Calculated properties

Cu2O(100) with 5.6 bridging OH/nm² (model of native copper oxide), reaction O-H* + AlMe3 → O-AlMe2* + CH4 (AlMe3 = trimethylaluminium), 1.43 nm² periodic slab, gas held at 10 Pa
functional: transition-state theory on optB88-vdW//r2SCAN+rVV10
remark: r2SCAN+rVV10 missed its lab check on sticking probabilities
log10 of the net rate per site in s⁻¹ at 150 °C, ignoring competing reactions: 4.5
log10 of the net rate per site in s⁻¹ at 250 °C, ignoring competing reactions: 4.4
log10 of the net rate per site in s⁻¹ at 350 °C, ignoring competing reactions: 4.4
log10 of the net rate per site in s⁻¹ at 450 °C, ignoring competing reactions: 4.3

gaseous CaMe2⁻, doublet, anion of: dimethylcalcium
functional: ωB97X-D3(BJ)
Hirshfeld atomic charge of Ca: 0.06 e
Hirshfeld charge per methyl ligand: -0.53 e
Hirshfeld spin population on the Ca atom: 0.91
spin population (Hirshfeld) of each Me ligand: 0.04

structurally rearranged NH2- and NH-functionalized amorphous Si3N4 with fluorine in place of 3.4 NH2 groups per square nanometer, removal of one surface atom as SiF4(g), 1.16 nm² supercell
functional: RPBE//r2SCAN+rVV10
remark: not checked against measurements; an upper bound; one patch of a glass that a learned potential made
energy of removal at the most favourable site found, using surface ligands where any are needed: 9.15 eV

a-In–Ga–Zn–O with cation ratio In:Ga:Zn = 10:1:1, In atom (bonded to 5 O; 3.24 Å from the defect) at an O vacancy holding two H (charge +2; as one H on metal and a hydroxyl; the missing O was bonded to 4 In; nearest metals In at 2.1 Å, In at 2.2 Å, In at 2.3 Å, In at 2.3 Å and In at 3.4 Å)
functional: DFT (r2SCAN)
remark: not checked against measurements; a learned potential made the glass; without the cell's charged background, about 0.2 eV higher per unit of positive charge; with the core hole its sign may differ
In 1s binding energy shift in the initial-state approximation, relative to the In mean in the pristine film: 0.37 eV
initial-state chemical shift of the In 1s XPS binding energy from the same atom's defect-free value: 0.06 eV

an isolated pair of neutral K and Pb atoms, lowest electronic state found
functional: scalar-relativistic r2SCAN
energy gap between the two lowest electronic configurations found at 0.35 Å: 0.62 eV
energy gap between the two lowest electronic configurations found at 0.45 Å: 0.72 eV
energy gap between the two lowest electronic configurations found at 0.5 Å: 0.02 eV
energy gap between the two lowest electronic configurations found at 0.6 Å: 0.31 eV
energy gap between the two lowest electronic configurations found at 0.7 Å: 0.41 eV
energy gap between the two lowest electronic configurations found at 0.8 Å: 0.39 eV

gas-phase dissociative electron attachment e⁻ + SiCl2(OSiMe3) → SiCl(OSiMe3)⁻ + Cl
functional: r2SCAN-D4//ωB97X-D3(BJ)
remark: not checked against measurements
thermochemical onset at 0 K: 2.41 eV

the gas-phase protolysis WF6 + HN(CH3)2 → W(N(CH3)2)F5 + HF
functional: PW6B95-D3(BJ)//ωB97X-D3(BJ)
remark: the same calculation in ωB97M-V missed its lab check on activation energies
enthalpy of activation at 298 K (singlet pathway, from separated reactants): 82.2 kJ/mol

ZrO2:(Sc,Ta) in the polar Pca2₁ phase, on 6.25% and 6.25% of cation sites respectively, no applied stress, one SQS realization with cell contents Zr28Sc2Ta2O64
functional: DFT-PBEsol
remark: not checked against measurements
Hill bulk modulus, BH: 204 GPa
Hill average of the shear modulus, μH: 103 GPa

polar orthorhombic (Pca21) HfO2 with Co on 9.38% of the cation sites and compensating vacancies on 4.69% of the O sites, stress-free, one quasi-random Hf29Co3O61 cell
functional: r2SCAN+rVV10
average Born effective charge of Co: 2.31 e
average Born effective charge of Hf: 5.15 e
average Born effective charge of O: -2.56 e

dissociation of adsorbed PF2 into adsorbed PF and F on Mo(110)
functional: r2SCAN+rVV10//rev-vdW-DF2
remark: the same calculation in rev-vdW-DF2 missed its lab check
barrier height from the adsorbed reactant to the transition state: 0.05 eV

BCl3 on clean monoclinic ZrO2(-111), undissociated, 0.75 molecules/nm²
functional: r2SCAN+rVV10
Q_Bader(adsorbate), net: 0.06 e
VL shift upon adsorption: 0.71 eV

the reaction Ru(PF2)(PF3)2* → Ru(PF2)(PF3)* + PF3* on Ru(0001)
functional: r2SCAN+rVV10//rev-vdW-DF2
remark: this method puts whole depositions too far uphill
energy of reaction with all species adsorbed separately: -0.50 eV